{"formula": "NaPd₃Ge₂", "sg": "Imma", "xc": "DFT-r2SCAN", "density [g/cc]": 7.65, "decomposition energy (negative if stable) [meV/atom]": -26, "E_coh [eV/atom]": 4.03, "DOS(E_F) [per eV per atom]": 0.20}
{"formula": "LiAlS2", "sg": "R-3m", "xc": "r2SCAN+rVV10", "density [g/cc]": 2.59, "decomposition energy (negative if stable) [meV/atom]": 48, "E_coh [eV/atom]": 4.30}